Computed values

DFT (r2SCAN) run on Mo4Ir5Ge in Amm2, No. 38 finished: magnetization M = 0.0 μB/atom